Computed values

compound & symmetry & case & functional & remark & result \\
\hline
Ga₃AuNi₄ & P4/mmm, no. 123 & - & DFT-PBEsol & - & energy of formation -0.34 eV/atom \\
BaZnTe2O7 & Ama2 & at 5 GPa & DFT-r2SCAN & - & static permittivity 13.4 \\
CaBi2O6 & P-31m & - & DFT-HSE06 & - & lowest optical phonon at the zone centre (negative if imaginary) 79.97 cm⁻¹ \\
Si₂STeSe₂ & Cm, no. 8 & - & rVV10 & - & energy of formation -0.33 eV/atom \\
Be₂FrBO₃F₂ & R32, no. 155 & +1% biaxial strain in the (0001) plane & BEEF-vdW & - & energy relative to the unstrained cell 1.658 meV/atom; mean in-plane stress, positive in tension 1.965 GPa \\
TlLi₂AsO₄ & I4̄2m, no. 121 & - & DFT (LDA) & - & mean electronic relative permittivity 4.062; long-wavelength refractive index (mean over directions) 2.016; birefringence (extraordinary less ordinary index) -0.017 \\
ScZrV2P2 & I4mm & - & PET-OMAD-S (machine-learned potential) & without LO-TO splitting & top optical phonon 361 cm-1 \\
ZnCu₂SiSe₂Te₂ & Fmm2, no. 42 & +1% uniaxial strain along [001] & DFT-r2SCAN & - & energy relative to the unstrained cell 0.373 meV/atom; uniaxial stress, positive in tension 0.506 GPa \\